DFT results

## PtCuGaAs [P3m1], (11-20) surface, 3.8 Å film
MACE-MPA-0 (machine-learned potential) results
surface energy: 0.7 J/m2

## SnGeS₄ [I4₁/a], Sb on the Ge site, 1 in 10
DFT (r2SCAN) results
largest spin moment on one atom: 0.142 μB

## WMoAl₁₀ [P312], neutral W-on-Al antisite defect (site 5 of 5), 36-atom cell, from the pure elements
PET-OMat-S (machine-learned potential) results
formation energy: 1.3 eV

## Sn₂Ge₂SSe₃ [Pm]
rev-vdW-DF2 results
volume: 25 Å³/atom

## niobium metal (Nb), (111) face, 8.5 Å film
DFT (r2SCAN) results
remark: doubtful: it includes the strain energy of another functional's geometry
surface energy: 2.5 J/m2
lab value: Nb (Im-3m): mean surface energy = 2.1 J/m² (high temperature, near melting point)

## AuAg₃ [R-3m]
PET-OMat-S (machine-learned potential) results
volume: 18 Å³/atom

## TaW₂MoS₈ [P1]
GFN1-xTB (tight binding) results
density of states within about 0.4 eV of the Fermi level: 0.356 states/eV per atom
shear modulus (Hill average): 34.30 GPa
Young's modulus (Hill average): 86.23 GPa
highest zone-centre vibration of the computed cell: 417.3 cm⁻¹
Poisson's ratio (Hill average): 0.257

## monoclinic zirconium dioxide (010) surface, 5.2 Å film
WC results
remark: doubtful: it includes the strain energy of another functional's geometry
surface energy: 2.6 J/m2
lab value: ZrO2 (monoclinic, P21/c): mean surface energy = 3.4 J/m² (surface enthalpy, anhydrous surface, averaged over facets, calorimetry on nanoparticles)

## SnSi2 [I4/mmm], (110) surface, 7.1 Å film
DFT-PBEsol results
mean distance to the nearest neighbour: 2.618 Å
distance between the film's outermost nuclei: 4.732 Å
shortest distance between two atoms: 2.449 Å

## 3R-MoSSe [R3m], atomically thin sheet, 2 layers
DFT (LDA) results
remark: doubtful
electron affinity: 3.9 eV

## Sc₃InAlN₅ [R3m], neutral vacant N site (site 5 of 5), 30-atom cell
DFT-PBE results
mean outward shift of the defect site's first shell of neighbours: 0.104 Å
largest shift of a host atom: 0.134 Å

## LiAgTa₂O₆ [R3], neutral vacant Ta site (site 2 of 2), 40-atom cell, from the pure elements
TPSS results
remark: doubtful: it includes the strain energy of another functional's geometry
formation energy: 13.4 eV

## InGa₃S₄ [P3m1]
rev-vdW-DF2 results
computed widest gap near the Fermi level: 1.136 eV
computed gap between filled and empty levels: 1.136 eV

## MgCdZn₄O₆ [P3m1], Mn on the Zn site (site 2 of 4), 25% Mn
DFT-PBEsol results
remark: doubtful: the moment doesn't fit the electron count, so bands are partly filled on this k-mesh
computed gap between filled and empty levels: 0.000 eV

## alpha-Ga2O3 [R-3c], (0001) surface, 6.7 Å film
DFT-PBEsol results
ionization energy: 7.2 eV

## PtNiGe₂ (100) surface [Pmn2₁], 3.6 Å film
DFT-PBEsol results
density of states within about 0.4 eV of the Fermi level: 0.479 states/eV per atom

## SiGe₂N₄ [Imma]
PET-OMat-S+D3(BJ) (machine-learned potential) results
energy of mixing from Si3N4 and Ge3N4 in the Fd-3m structure: -6.728 meV/atom

## tetragonal zirconium trialuminide (100) surface, 4.0 Å film
DFT (r2SCAN) results
remark: doubtful: it includes the strain energy of another functional's geometry
surface energy: 1.8 J/m2

## MgLa₆Pb [P1]
DFT-PBE results
volume: 34 Å³/atom

## Ti₃Ta₂Ru₅ [P2/m]
rSCAN results
density of states within about 0.4 eV of the Fermi level: 0.886 states/eV per atom

## molybdenum ditelluride (MoTe₂), atomically thin sheet
PW91 results
ionization energy: 4.9 eV

## TaNi3 [Pmmn], Hf substituting for Ta, 1 in 8
PET-OMat-S (machine-learned potential) results
substitution energy: -0.4 eV

## cubic niobium monocarbide (001) surface, 13.3 Å film
DFT-PBEsol results
density of states within about 0.2 eV of the Fermi level: 0.333 states/eV per atom

## NaLiTi₄O₈ [F-43m]
DFT-PBEsol results
formation energy: -2.9 eV/atom

## LaLuO3 [P21/m], (100) surface, 11.9 Å film
PBE+D4 results
remark: doubtful: it includes the strain energy of another functional's geometry
surface energy: 0.9 J/m2

## CdSnF6 [R-3], neutral Sn-on-Cd antisite, 32-atom cell, from the pure elements
PET-OMAD-S (machine-learned potential) results
formation energy: -0.1 eV

## AuCu3-type YSn₃ (111) surface, 10.7 Å film
DFT-PBE results
work function: 3.8 eV

## zinc silicate (Zn₂SiO₄) [Pbam]
DFT (LDA) results
hole mass (harmonic mean over directions): 1.139 m_e

## TaNbAsP [Cm], Si on the P site (next to 2 Nb and 4 Ta), 16.7% Si
DFT-PBE results
lattice constant a: 12.01 Å
lattice constant b: 3.417 Å
lattice constant c: 6.855 Å
mean distance from the doped site to its 6 nearest neighbours: 2.576 Å
change in volume per atom: 0.405 %

## zinc monoarsenide (ZnAs) [Pbca], (010) face, 7.3 Å film
vdW-DF2 results
remark: doubtful: it includes the strain energy of another functional's geometry
surface energy: 0.6 J/m2

## AlGa3P4 [P-43m], Hg substituting for Ga, 16.7% Hg
PBEsol+D3 results
computed widest gap near the Fermi level: 1.035 eV
computed gap between filled and empty levels: 0.000 eV

## ZrCuInBi (100) surface [P4/nmm], 4.2 Å film
WC results
density of states within about 0.2 eV of the Fermi level: 0.516 states/eV per atom